DFT results

1. CrB-type ScGa: PBEsol net magnetization 0.00 μ_B/atom
2. tetragonal ScNi2Sb2 (P4/nmm): r2SCAN net magnetization 0.00 μ_B/atom
3. tetragonal Ag8Cd15Al8TaO32 (I-4): r2SCAN net magnetization 0.00 μ_B/atom
4. rock salt ThN: PBEsol net magnetization 0.00 μ_B/atom
5. Fe3Pd5 (Cmmm): r2SCAN net magnetization 1.45 μ_B/atom
6. BiCuTe2 (P3m1): r2SCAN+rVV10 net magnetization 0.00 μ_B/atom
7. triclinic Nd8Cr7RuO24 (P-1): r2SCAN+U (remark: 4f moments left out) net magnetization 0.05 μ_B/atom
8. tetragonal Pd9Tl2Sb (I4mm): r2SCAN net magnetization 0.00 μ_B/atom
9. monoclinic EuGd2BeO5 (P21/c): r2SCAN (remark: the magnetic order is undecided) net magnetization 0.78 μ_B/atom
10. cubic Ca4SiP4 (P-43n): r2SCAN net magnetization 0.00 μ_B/atom
11. ThAsTe (P4/nmm): r2SCAN net magnetization 0.00 μ_B/atom
12. monoclinic Zr2Ta3Ge4 (P21/c): r2SCAN net magnetization 0.00 μ_B/atom
13. orthorhombic KGe3As3 (Pnma): r2SCANh net magnetization 0.00 μ_B/atom
14. tetragonal SbTe3 (P4/mmm): r2SCAN+rVV10 net magnetization 0.00 μ_B/atom
15. triclinic Cs8FeAu8I16Br7 (P1): r2SCAN+rVV10 net magnetization 0.09 μ_B/atom
16. trigonal NaZr3Te6 (P-31m): rev-vdW-DF2 net magnetization 0.00 μ_B/atom
17. cubic Li4EuIn (F-43m): r2SCAN net magnetization 0.00 μ_B/atom
18. ZrP2O7 (Pnnm): r2SCAN net magnetization 0.00 μ_B/atom
19. Li3Rh2Bi2 (R-3m): r2SCAN net magnetization 0.00 μ_B/atom
20. tetragonal BeZnSn2As4 (I-4): r2SCAN net magnetization 0.00 μ_B/atom
21. orthorhombic Hf2CuSi4 (Cmcm): PBEsol net magnetization 0.00 μ_B/atom
22. UPt3B (P4mm): r2SCAN (remark: the magnetic order is undecided) net magnetization 0.48 μ_B/atom
23. orthorhombic NaSrTa2O6 (Cmmm): r2SCAN net magnetization 0.00 μ_B/atom
24. Gd2MgIr2 (P4/mbm): r2SCAN net magnetization 0.00 μ_B/atom
25. monoclinic Bi24TcSb7Se48 (Cm): r2SCAN+rVV10 (remark: the magnetic order is undecided) net magnetization 0.03 μ_B/atom
26. orthorhombic Sc4Sb3Se (Cmmm): r2SCAN net magnetization 0.00 μ_B/atom
27. AuGaO2 (P63/mmc): r2SCAN net magnetization 0.00 μ_B/atom
28. thiospinel NiRh2S4: r2SCAN+rVV10 net magnetization 0.00 μ_B/atom
29. orthorhombic Mo3N2 (Immm): r2SCAN+rVV10 net magnetization 0.00 μ_B/atom
30. AuHg (P63/mmc): r2SCAN net magnetization 0.00 μ_B/atom
31. orthorhombic CuMg2InS4 (Pmn21): HSE06 net magnetization 0.00 μ_B/atom
32. tetragonal Ca15Cu16MgO32 (I4/mmm): r2SCAN+U net magnetization 0.00 μ_B/atom